[RPBE//rev-vdW-DF2] HCN* → CH* + N* on Si-terminated NbSi2(10-12) with 2.0 N nm⁻² preadsorbed, 1.53 nm² cell (remark: the surface itself rearranges; the search may have missed a lower arrangement of the layer): activation barrier from the adsorbed reactant = 0.98 eV, reverse activation barrier from the separately adsorbed products = 1.72 eV, energy of the transition state less that on the clean surface, both relative to the gas = 0.19 eV
[optB88-vdW//rev-vdW-DF2] CH3CH(CH3)NCHCH(ads) → CH3C(CH3)NCHCH(ads) + H(ads) on Al-terminated NiAl(100) (remark: the same calculation in rev-vdW-DF2 missed its lab check): activation barrier from the adsorbed reactant = 0.88 eV
[optB88-vdW//rev-vdW-DF2] the reaction CHCCHCCHO* → CHCCHCCH* + O* on Rh(100) (remark: the same calculation in rev-vdW-DF2 missed its lab check): activation barrier from the adsorbed reactant = 1.09 eV
[rev-vdW-DF2] surface reaction Al(Me-amd)(CH3)2* ⟶ Al(CH3)2* + Me-amd* on an Al-terminated Ni2Al3(10-11) slab, Me-amd: N,N'-dimethylacetamidinate (remark: this method missed its lab check): activation barrier from the adsorbed reactant = 0.53 eV, energy of the transition state relative to the gas-phase reactant = -1.73 eV
[rev-vdW-DF2] CH3C(CH)OH* → CH3C(CH)O* + H* on Ir(100) (remark: this method missed its lab check): activation barrier from the adsorbed reactant = 0.44 eV
[r2SCAN+rVV10//rev-vdW-DF2] RuOF4* dissociation to RuF4* + O* on Zn/Ru(0001) with 15.7 Zn atoms/nm², 1.02 nm² cell (remark: the same calculation in rev-vdW-DF2 missed its lab check on clean surfaces' barriers; an adsorbed state may be short-lived; the barrier may be far too high, as the path may not begin at the reactant's lowest pose): activation barrier from the adsorbed reactant = 0.31 eV
[r2SCAN+rVV10//rev-vdW-DF2] the reaction Ru(EtCp)* → Ru(cyclo[C(CH2CH2)CHCHCHCH])* + H* on Al/Ru-terminated RuAl(110) (remark: the same calculation in rev-vdW-DF2 missed its lab check; the slab's lower magnetic state isn't used): activation barrier from the adsorbed reactant = 0.63 eV
[r2SCAN+rVV10//rev-vdW-DF2] decomposition of SiH3CH3* to CH3* + SiH3* on CH2CHCH2-covered Ni/Si-terminated NiSi(111) at 1.7 CH2CHCH2/nm², 1.16 nm² cell (remark: the same calculation in rev-vdW-DF2 missed its lab check on clean surfaces' barriers): activation barrier from the adsorbed reactant = 0.68 eV, reverse activation barrier from the separately adsorbed products = 2.03 eV, energy of the transition state relative to the gas-phase reactant = 0.30 eV